Calculated properties

rev-vdW-DF2 gives rhombohedral Kr in R$\bar{3}$m (under 8 GPa pressure) a volume of 28.4 Å³ per atom.

SOGGA gives hexagonal Fe$_6$MnGe$_6$ in P6/mmm a net moment of 1.11 μB per atom.

DFT-PBEsol gives tetragonal TaHfO$_4$ in P$\bar{4}$2$_1$m an energy of formation of -3.01 eV per atom.

SevenNet-l3i5 (machine-learned potential) gives trigonal MoNbSi$_3$C$_5$ in P3m1 a lowest optical phonon at the zone centre (negative if imaginary) of 36.51 cm⁻¹.

DFT-PBEsol gives trigonal SiC in P3m1 (+1.5% [11$\bar{2}$0]/[0001] shear strain) an onset of strong absorption (10 per μm) of 4.485 eV, a reflectance at 589 nm of 23.00 %, a refractive index at 589 nm of 2.843, an extinction coefficient at 589 nm of 0.000, a refractive index at 193 nm of 4.031 and an extinction coefficient at 193 nm of 2.074. In experiments on unstrained SiC (phase not stated), the refractive index is 2.68.

GW (G0W0@r2SCAN) gives monoclinic ordered PbHgS$_{0.5}$Se$_{1.5}$ in Cm a theoretical band gap of 0.63 eV.

DFT (r2SCAN) gives KGaTe2 in Cccm an energy of formation of -0.78 eV per atom.

optPBE-vdW predicts that tetragonal AlMn$_2$ in I4/mmm (remark: without LO-TO splitting) has a top optical phonon of 368 cm⁻¹.

DFT-PBEsol gives monoclinic Cs$_2$SiS$_3$ in C2/m an energy of formation of -1.19 eV per atom.

hybrid DFT (HSE06) predicts that Rb2O in Fm-3m (on the lattice of K2O) has a theoretical smallest direct gap of 4.049 eV, a shear modulus (Hill average) of 16.82 GPa, a Young's modulus (Hill average) of 45.79 GPa, an elastic constant C11 of 104.5 GPa, an elastic constant C12 of 30.37 GPa and an elastic constant C44 of 9.27 GPa.

DFT-PBEsol gives Ba6ZrO8 in Fm-3m a volume of 20.3 Å³ per atom.

hybrid DFT (HSE06) gives orthorhombic Nb$_6$HfC$_2$N$_5$ in Imm2 (under 16 GPa pressure) a theoretical band gap of 0.00 eV.

DFT (LDA) gives orthorhombic InScTe$_3$ in Cmc2$_1$ (uniaxial strain ε = -3% along [100]) a theoretical band gap of 0.21 eV.

DFT-PBEsol predicts that hexagonal GaCaGe in P6$_3$/mmc (in the CaGaPb lattice) has a density of states within about 0.4 eV of the Fermi level of 0.283 states/eV per atom.

PET-OMat-S (machine-learned potential) predicts that orthorhombic Al$_4$Cu$_3$Co$_2$ in Pmmm has a lowest optical phonon at the zone centre (negative if imaginary) of -126.5 cm⁻¹.

DFT-PBEsol gives tetragonal GaNi$_9$Ge$_2$ in P4/mmm a volume of 11.0 Å³ per atom.

rev-vdW-DF2 gives hexagonal HgO (uniaxial strain ε = +2% along [11$\bar{2}$0]) (remark: doubtful: two programs disagree under rev-vdW-DF2) a theoretical smallest direct gap of 1.216 eV.

DFT (r2SCAN) gives tetragonal ordered PtNiGe$_{0.5}$Si$_{0.5}$ in P4mm a volume of 13.1 Å³ per atom.

SevenNet-0 (machine-learned potential) gives trigonal Ti$_3$SnC$_2$Se$_2$ in P3m1 (under 6 GPa pressure) a volume of 14.5 Å³ per atom.

DFT-PBEsol predicts that tetragonal Ir$_2$NbTiY in I$\bar{4}$m2 has a bulk modulus of 170 GPa.

DFT (LDA) predicts that monoclinic C$_4$H$_6$Te$_4$ in P2$_1$/c has a density of states within about 0.4 eV of the Fermi level of 0.124 states/eV per atom.

DFT (r2SCAN) predicts that Ti2TaSn in P42/mmc (+2% biaxial strain in the (001) plane, other dimensions held) has a density of states within about 0.2 eV of the Fermi level of 1.602 states/eV per atom, an energy relative to the unstrained cell of 14.57 meV/atom and a mean in-plane stress, positive in tension of 6.006 GPa.

HSE12 predicts that tetragonal CaSiN$_2$ in I$\bar{4}$2d has a theoretical smallest direct gap of 6.011 eV and a hole mass (harmonic mean over directions) of 1.192 m_e. Experimentally, CaSiN2 (orthorhombic, Pbca) has an optical gap of 4.16 eV (approximate value, diffuse reflection spectrum).

PET-OMat-S (machine-learned potential) gives orthorhombic SnVS$_3$Se in Ima2 (remark: without LO-TO splitting) a top optical phonon of 371 cm⁻¹.